S₃Se₄Zn₇ (Imm2, No. 44) by r2SCAN meta-GGA => d_max from Se to its first coordination shell 2.450 Å
Ag2CdSiSe2Te2 (Pm) by r2SCAN meta-GGA => total energy with respect to the Fmm2-ordered phase -1.905 meV/atom